Computed values

[r2SCAN] beta-ditantalum nitride, selenium-for-nitrogen substitution (Se_N) (site 2 of 2), 1 of 9 replaced: density of states within about 0.4 eV of the Fermi level = 0.401 states/eV per atom
[LDA] D024 TiPd₃ (P6₃/mmc): density of states within about 0.4 eV of the Fermi level = 0.535 states/eV per atom